First-principles data

We ran ωB97M-V//r2SCAN+rVV10 with a CCSD(T) cluster correction on the reaction O-SiH3* + H2O2 → O-SiH2(OH)* + H2O (oxidant's insertion; following O-H* + SiH3(NiPr2) → O-SiH3* + HNiPr2; the grafted Si is bonded to one O of the surface) on α-cristobalite SiO2(101) with 4.9 single silanols per nm² (1.63 nm² cell) (remark: not checked against measurements) and found that its energy of adsorption before reaction, with negative values for bound states is -0.66 eV, its energy of the separated products relative to the separated reactants is -5.12 eV, its E_rxn with the gaseous product still adsorbed, relative to the separated reactants is -5.52 eV and its energy required to desorb the gaseous product is 0.40 eV.

We ran transition-state theory on r2SCAN+rVV10 on the reaction SiH2Cl2(g) → SiH2Cl* + Cl* (dissociative adsorption; the two halves go to facing atoms of two dimer rows) at whichever two nearby dimer atoms give the lowest path (bare Ge and bare Ge) on clean strained Ge(001)-(2×1), ε∥ = +1.5% (2.64 nm² surface cell) (remark: this method missed its lab check on barriers) and found that its log10 of the reaction rate per free site in s⁻¹ from the gas at 1 Torr and 400 °C is 4.4 and its log10 of the reaction rate per free site in s⁻¹ from the gas at 1 Torr and 500 °C is 4.0.

We ran PBE0-D3(BJ)//ωB97X-D3(BJ) on the polar dissociation of an isolated RuCl2Br molecule to RuClBr⁺ and Cl⁻ by electron impact (remark: not checked against measurements) and found that its thermodynamic energy threshold E_thr at 0 K is 8.45 eV.

When the cleavage of the Ge–Sn bond by HF in water for the GeH2(OH)-SnH3 cluster model of GeSn (3 additional explicit water molecules, 1 M etchant, associative mechanism) is calculated with ωB97M-V/C-PCM//B3LYP-D4 (remark: this method missed its lab check; the change with temperature is unreliable), the log10(k_Eyring/s⁻¹) per bond at 80 °C with 1 mol/L etchant is -6.2.